Simulation summary

| Formula | Symmetry | Method | Result |
|---|---|---|---|
| Y$_4$O (yttrium oxide) | C2/c | r2SCAN meta-GGA | unit cell dimension a 11.76 Å; unit-cell parameter b 5.288 Å; unit-cell edge length c 10.46 Å; density ρ 4.253 g/cm^3; average nearest-neighbour interatomic distance 2.194 Å; cell angle beta (conventional cell) 116.8 deg |
| ZrPtSi$_2$ (zirconium platinum silicide) | Cmcm | r2SCAN meta-GGA | unit cell dimension a 3.761 Å; unit-cell parameter b 17.84 Å; unit-cell edge length c 3.916 Å; density ρ 8.656 g/cm^3; average nearest-neighbour interatomic distance 2.479 Å; average nearest-neighbor distance around Zr (CN = 10) 2.944 Å |